DFT results

CrMo2C2 (chromium molybdenum carbide) (C2/m) by DFT-PBEsol → bulk modulus 285 GPa
Ni6In2N (nickel indium nitride) (Fm-3m), neutral missing Ni atom (VNi), 36-atom supercell, elemental reference states by mBEEF (remark: doubtful: it includes the strain energy of another functional's geometry) → defect formation energy 0.58 eV
intermetallic Mg6Pd2Cu (P-3m1) by DFT-PBEsol → volume 17.2 Å³/atom
Ti2SnS6 (P-31m) by r2SCAN+D3(BJ) → density of states within about 0.4 eV of the Fermi level 0.105 states/eV per atom
intermetallic RuNiCu2Al4 (Amm2), Zn substituting for Al (ZnAl) (site 1 of 2), 1 out of 16 by DFT-r2SCAN → lattice constant a 3.024 Å, lattice constant b 5.737 Å, lattice constant c 11.69 Å, mean distance from the doped site to its 14 nearest neighbours 2.718 Å, change in volume per atom -0.060 %
VSc2AsO8 (I-4m2) by DFT-HSE06 → calculated band gap 4.88 eV
Ca3YHf2As6 (calcium yttrium hafnium arsenide) (C2/m), neutral missing As atom (VAs) (site 2 of 2), 36 atoms per supercell by HSE12s → density of states within about 0.4 eV of the Fermi level 0.083 states/eV per atom
intermetallic SrPdIn (P-62m) by DFT-PBEsol → bulk modulus 61 GPa
ordered Ba0.5Sr0.5O (P-6m2) by DFT-r2SCAN → calculated band gap 3.15 eV
RbLiRhF6 (rubidium lithium rhodium fluoride) (P312) by DFT-r2SCAN → energy of formation -2.41 eV/atom
intermetallic NbAu2Zn3(101) slab (P4/mmm), film thickness 5.5 Å by DFT-HSE06 → work function 4.33 eV
ordered In0.5Ga0.5As (R3), neutral missing As atom (VAs) (site 1 of 4), 32 atoms per supercell by PBEsol+D3(BJ) (remark: doubtful: the moment doesn't fit the electron count, so bands are partly filled on this k-mesh) → net spin moment of the cell 0.542 μB, largest spin moment on one atom 0.065 μB
intermetallic Ru2NiCuAl4 (Cm), Fe substituting for Ni (FeNi), 1 out of 4 by HSE12s → density of states within about 0.4 eV of the Fermi level 0.272 states/eV per atom
Ba2HfFeO6 (barium hafnium iron oxide) (Fm-3m) by DFT-r2SCAN → density of states within about 0.4 eV of the Fermi level 0.165 states/eV per atom, spin polarisation near the Fermi level 90.41 %, largest spin moment on one atom 3.424 μB
intermetallic HfCrFeAl(110) slab (F-43m), film thickness 4.3 Å by PBEsol+DMFT → largest lasting moment of a d shell in the paramagnet 3.194 μB, largest instantaneous moment of a d shell 3.502 μB
ordered TiPtSe3.5Te0.5 (Pm), neutral antisite Pt on the Ti sublattice (PtTi) (site 2 of 2), 24-atom supercell, elemental reference states by DFT-HSE06 (remark: doubtful: it includes the strain energy of another functional's geometry) → defect formation energy 2.79 eV
intermetallic PrSn2 (Cmmm) by DFT-r2SCAN → net moment 0.77 μB/atom
US2O9 (P-1), P substituting for O (PO) (site 1 of 9), 1 out of 18 by DFT-HSE06 (remark: doubtful) → calculated widest gap near the Fermi level 2.260 eV
CdHg2Zn3S6 (cadmium mercury zinc sulfide) (P3m1), Ga substituting for Zn (GaZn) (site 1 of 3), 1 out of 12 by SevenNet-0 (machine-learned potential) → substitution energy 0.18 eV
intermetallic ScZr5Zn4 (P4/mmm) by DFT-PBEsol → bulk modulus 103 GPa
intermetallic HfZrRuCo (F-43m) by DFT-r2SCAN → net moment 0.27 μB/atom
RaO (radium oxide) (P63/mmc) by TASK → calculated band gap 4.09 eV
intermetallic MgPrPtIn3 (Pmma) by DFT-PBEsol → density of states within about 0.4 eV of the Fermi level 1.168 states/eV per atom, spin polarisation near the Fermi level 81.03 %, largest spin moment on one atom 2.106 μB
Ca2CoPt3Si4 (calcium cobalt platinum silicide) (P-4m2), neutral antisite Co on the Pt sublattice (CoPt) (5-fold site), 30 atoms per supercell by DFT-r2SCAN (remark: doubtful) → net spin moment of the cell 2.396 μB